Formula; System; Method; Remark; Electronic energy of the transition state relative to the separated reactants (Si-O forms, H-O forms, Si-H breaks, O-O breaks and 4 H transfers) [kJ/mol]
HF-assisted H2O2 oxidation of the Si–H bond in Si(SiH3)3-H in water (Si cluster model); 1 mol dm⁻³ preassociated etchant, 3 further water molecules treated explicitly, oxidation in one elementary step; ωB97M-V/SMD//B3LYP-D4; this method missed its lab check; 104.4